Calculated properties

formula & system & functional & remark & Mo 3d5/2 BE (vs. E$_F$, one-point calibration to experiment) [eV] & Mo 3d5/2 binding energy shift relative to the substrate peak [eV] \\
\hline
clean Mo(110) & surface Mo atom (bonded to 10 Mo, and to O of the adsorbate; level with the adsorbate-free surface's top heavy atom) beside intact adsorbed MoO2Cl2, coverage 0.89 per nm² & RPBE ΔSCF on r2SCAN+rVV10 geometries & its lab check passed, but had no case like this; partly dissociated, with a bond stretched by over 18%; at best metastable, as a reacted form is lower & 227.90 & 0.01 \\